Simulation summary

bare Si(100) slab with p(2×2) dimer buckling, surface Si atom (bonded to 3 Si, and to O of the adsorbate; 0.3 Å below the adsorbate-free surface's top heavy atom; one of 2 alike) beside reacted MoO2Cl2 (split into ClMoO2 (on Si) and Cl (on Si)), coverage 0.85 per nm² / r2SCAN on r2SCAN+rVV10 geometries (remark: other products may be lower) / ground-state Bader charge of Si 0.75 e / Bader charge of Si with the core hole (hole charge included) -0.24 e / range (max − min) of Si 2p3/2 shifts over like atoms in the initial-state approximation 0.06 eV
β-Si3N4 (10-10) surface without adsorbates, surface Si atom (bonded to 3 N, and to Ru of the adsorbate; 0.5 Å above the adsorbate-free surface's top heavy atom) beside intact adsorbed RuCp2, coverage 0.76 per nm² / r2SCAN on r2SCAN+rVV10 geometries / ground-state Bader charge of Si 2.59 e / Bader charge of Si with the core hole (hole charge included) 2.31 e